DFT results

## m-hafnium(IV) oxide, substitutional Si on the O site (SiO), Wyckoff position 4e, coordinated by 3 Hf and 1 O at an average distance of 2.19 Å
HSE results
minimum Si–O interatomic distance in charge state 0: 1.77 Å
Si displacement from the ideal lattice site, charge state 0: 1.27 Å
minimum Si–Hf interatomic distance in charge state -2: 2.44 Å
Si displacement from the ideal lattice site, charge state -2: 1.31 Å
minimum Si–Hf interatomic distance in charge state -3: 2.41 Å
Si displacement from the ideal lattice site, charge state -3: 1.31 Å

## ferroelectric LiNbO3 (R3c), interstitial Si
r²SCAN results
remark: the guest may have taken a host atom's site
minimum Si–O interatomic distance in charge state +4: 1.76 Å

## zirconium(IV) oxide (P42/nmc), substitutional Si on the Zr site (SiZr)
HSE results
remark: this charge state isn't settled
minimum Si–O interatomic distance in charge state +4: 1.66 Å
Si displacement from the ideal lattice site, charge state +4: 0.86 Å
minimum Si–O interatomic distance in charge state +3: 1.66 Å
Si displacement from the ideal lattice site, charge state +3: 0.79 Å
minimum Si–O interatomic distance in charge state 0: 1.68 Å
Si displacement from the ideal lattice site, charge state 0: 0.00 Å

## hafnium zirconate (Cmmm), substitutional Si on the Zr site (SiZr)
HSE results
remark: this charge state isn't settled
minimum Si–O interatomic distance in charge state +4: 1.60 Å
Si displacement from the ideal lattice site, charge state +4: 0.78 Å
minimum Si–O interatomic distance in charge state 0: 1.85 Å
Si displacement from the ideal lattice site, charge state 0: 0.01 Å
minimum Si–O interatomic distance in charge state -1: 1.82 Å
Si displacement from the ideal lattice site, charge state -1: 0.04 Å